r²SCAN predicts that tetragonal V5W2Cr in I4/mmm has an energy of formation of 0.00 eV per atom. r²SCAN gives monoclinic InGa3Bi in C2/m an energy of formation of 0.10 eV per atom.